Calculated properties

- VPd2Pt in I4/mmm: r2SCAN magnetic moment 0.00 μB/atom